First-principles data

Within DFT (LDA), a sheet of Hf2ZrTi2S10 (C2/m) (1 layer) is found to have an ionization potential of 6.32 eV.